DFT results

| Compound | Space group | Case | Method | Remark | Result |
|---|---|---|---|---|---|
| SmIrAl6 | P4/mmm | - | SevenNet-0 (machine-learned potential) | not the ground state | bulk modulus 94 GPa |
| eta-AuSn4 | Ccce | [100]–[010] shear strain: +2.25% | PET-OMAD-S (machine-learned potential) | - | energy relative to the unstrained cell 0.296 meV/atom; shear stress 0.166 GPa |
| Al2Ti2O7 | C2/m | - | HSE06 | - | calculated smallest direct gap 4.854 eV |
| La2MnAlO6 | P4/mmm | - | MACE-MPA-0 (machine-learned potential) | - | elastic constant C44 100.4 GPa; Poisson's ratio (Hill average) 0.356; longitudinal speed of sound in a polycrystal 6.233 km/s; transverse speed of sound in a polycrystal 2.947 km/s; elastic Debye temperature 435.0 K |
| K2Zr2O5 | C2/m | using the K2Ti2O5 cell parameters | PBEsol | - | onset of strong absorption (10 per μm) 4.951 eV; reflectance at 589 nm 10.68 %; refractive index at 589 nm 1.971; extinction coefficient at 589 nm 0.000; refractive index at 193 nm 2.523; extinction coefficient at 193 nm 0.890 |
| PdGaCl6 | P-1 | - | r2SCAN | - | volume 21.6 Å³ per atom |
| Ca3SnF2 | Cmcm | - | HSE06 | - | volume 23.2 Å³ per atom |
| Co2B | P6_3/mmc | - | r2SCAN | - | transverse speed of sound in a polycrystal 3.853 km/s; elastic Debye temperature 614.0 K |